Calculated properties

r2SCAN+D3(BJ) run on C22H12S4 [P-1, #2] finished: arithmetic mean of the Voigt and Reuss shear moduli = 5.41 GPa, Hill-averaged Young's modulus = 14.38 GPa, Poisson's ratio (Hill) = 0.330
SevenNet-l3i5 (machine-learned potential) run on Ca3BiO6 [R-3, #148] finished: arithmetic mean of the Voigt and Reuss shear moduli = 35.64 GPa, Hill-averaged Young's modulus = 93.38 GPa, second-order elastic constant C11 = 145.1 GPa, second-order elastic constant C12 = 74.84 GPa, second-order elastic constant C13 = 48.67 GPa, second-order elastic constant C33 = 115.6 GPa
PET-OMat-S (machine-learned potential) run on MgTa4InC2 [P-6m2, #187] finished: arithmetic mean of the Voigt and Reuss shear moduli = 87.82 GPa, Hill-averaged Young's modulus = 217.8 GPa, second-order elastic constant C11 = 276.5 GPa, second-order elastic constant C12 = 86.97 GPa, second-order elastic constant C13 = 72.60 GPa, second-order elastic constant C33 = 243.6 GPa
PET-OMat-S (machine-learned potential) run on Sr6CTeCl6 [P4/mmm, #123] finished: arithmetic mean of the Voigt and Reuss shear moduli = 17.78 GPa, Hill-averaged Young's modulus = 43.85 GPa, second-order elastic constant C11 = 66.36 GPa, second-order elastic constant C12 = 7.56 GPa, second-order elastic constant C13 = 7.81 GPa, second-order elastic constant C33 = 67.78 GPa